Simulation summary

La₂GeBr₂ (P3̄m1); r2SCAN+D3(BJ); mean electron mass 0.37 m_e
TlGaSeTe (P6̄m2); r2SCAN+D3(BJ); density 6.589 g/cm³; mean distance to the nearest neighbour 2.665 Å; lattice constant a 4.068 Å; lattice constant c 16.91 Å; mean distance from the Tl site to its 4 nearest neighbours 2.838 Å